{"formula": "tetragonal Cr5B3", "sg": "I4/mcm", "case": "(213) slab, no spin", "xc": "r2SCAN meta-GGA", "surface energy [J/m²]": 3.44}
{"formula": "monoclinic Rb6As2TeSe3S4", "sg": "P21/m", "case": "(010) slab", "xc": "r2SCAN meta-GGA", "surface energy [J/m²]": 0.20}
{"formula": "cubic MgHg7Te8", "sg": "F-43m", "case": "(331) slab", "xc": "r²SCAN+rVV10", "surface energy [J/m²]": 0.35}
{"formula": "monoclinic Cu2MgIn2S5", "sg": "Cm", "case": "(010) slab", "xc": "r2SCAN meta-GGA", "surface energy [J/m²]": 0.58}
{"formula": "cubic RaZrO3", "sg": "Pm-3m", "case": "(211) slab", "xc": "r2SCAN meta-GGA", "surface energy [J/m²]": 1.32}
{"formula": "LuCr4Si2", "sg": "Pnnm", "case": "(120) surface", "xc": "r2SCAN meta-GGA", "surface energy [J/m²]": 1.87}
{"formula": "triclinic NaAgSn2F10·2H2O", "sg": "P1", "case": "(101) slab", "xc": "r2SCAN meta-GGA", "surface energy [J/m²]": 0.19}
{"formula": "gamma-Nb5Si3", "case": "(11-22) slab", "xc": "r2SCAN meta-GGA", "surface energy [J/m²]": 2.15}
{"formula": "TiTa2ON4", "sg": "Pmma", "case": "(201) surface", "xc": "r2SCAN meta-GGA", "surface energy [J/m²]": 1.18}
{"formula": "cubic VRh", "sg": "Pm-3m", "case": "(221) slab", "xc": "r2SCAN meta-GGA", "remark": "perhaps lowered by a distortion", "surface energy [J/m²]": 2.24}
{"formula": "orthorhombic CoPd", "sg": "Cmcm", "case": "(001) slab", "xc": "r2SCAN meta-GGA", "surface energy [J/m²]": 1.84}
{"formula": "cubic Zr4CoPd4Sn4", "sg": "P-43m", "case": "(110) slab", "xc": "r²SCAN+rVV10", "surface energy [J/m²]": 1.88}
{"formula": "FeMoF6", "sg": "P2/c", "case": "(001) surface", "xc": "r²SCAN+U", "surface energy [J/m²]": 0.71}
{"formula": "tetragonal Ni6CuGa", "sg": "P4/mmm", "case": "(001) slab", "xc": "r2SCAN meta-GGA", "surface energy [J/m²]": 2.12}
{"formula": "monoclinic As2Te3", "sg": "P21/c", "case": "(120) slab", "xc": "r²SCAN+D4", "surface energy [J/m²]": 0.30}
{"formula": "orthorhombic AlPO4", "sg": "Pnma", "case": "(021) slab", "xc": "r2SCAN meta-GGA", "surface energy [J/m²]": 0.84}
{"formula": "cubic Fe3Rh", "sg": "Fm-3m", "case": "(110) slab", "xc": "r2SCAN meta-GGA", "surface energy [J/m²]": 2.41}
{"formula": "tetragonal Mn3Ni24Ge5", "sg": "P4/mmm", "case": "(001) slab", "xc": "r2SCAN meta-GGA", "surface energy [J/m²]": 2.17}
{"formula": "tetragonal Cs5Au6", "sg": "P4/mmm", "case": "(105) slab", "xc": "r2SCAN meta-GGA", "surface energy [J/m²]": 0.16}
{"formula": "tetragonal scheelite BiVO4", "case": "(112) slab", "xc": "r2SCAN meta-GGA", "surface energy [J/m²]": 0.52}
{"formula": "monoclinic CrTa17N9", "sg": "Cm", "case": "(11-1) slab", "xc": "r2SCAN meta-GGA", "surface energy [J/m²]": 3.02}
{"formula": "tetragonal Mg3Nb15Sn2", "sg": "P-4m2", "case": "(001) slab", "xc": "r2SCAN meta-GGA", "surface energy [J/m²]": 1.84}
{"formula": "orthorhombic LaFeGeSi", "sg": "Cmcm", "case": "(170) slab", "xc": "r2SCAN meta-GGA", "surface energy [J/m²]": 1.12}
{"formula": "Ag2MgSiTe4", "sg": "I-4", "case": "(101) surface", "xc": "r²SCAN+rVV10", "surface energy [J/m²]": 0.41}